O_i in amorphous InGaZnO4 generated with a cooling rate of 270 K/ps, site that forms a peroxide in charge state 0, with one O bonded to Zn at 1.94 and 1.98 Å and the other to Zn at 1.93 Å and In at 2.15 Å | DFT-r2SCAN (remark: a learned potential made the glass; not checked against measurements, and a related check on crystals missed; one site in one model) | (0/2-) defect level above the top of the valence band 0.65 eV
cubic Al (Fm-3m, No. 225), tensile axis [111], superimposed isotropic tension held at 2 GPa, remaining stresses relaxed, with the hydrostatically expanded crystal as the stress and strain reference | RPBE (remark: not checked against measurements; in r2SCAN an instability sets in before the peak) | ideal tensile strength (first maximum of the true stress) 8.30 GPa | engineering strain corresponding to the ideal tensile strength 27.5 %